First-principles data

optB88-vdW//rev-vdW-DF2 gives the dissociation of adsorbed SiH2Br2 into adsorbed SiH2Br and Br on Mo(110) (remark: not checked against measurements) a ΔE_rxn (species adsorbed separately) of -1.12 eV. harmonic transition-state theory on r²SCAN+rVV10//rev-vdW-DF2 gives bond cleavage in SiH2* yielding SiH* and H* on the Co/Si-terminated (100) facet of CoSi decorated with Si adatoms at 12.8 nm⁻² (1.17 nm² cell) (remark: the same calculation in rev-vdW-DF2 missed its lab check on clean surfaces' barriers; the surface itself rearranges; the layer rearranges into a higher form than its reference, and a lower one may exist; the slab's lower magnetic state isn't used) a log10 of the backward rate constant in site⁻¹ s⁻¹ at 300 °C and unit coverages of 8.1.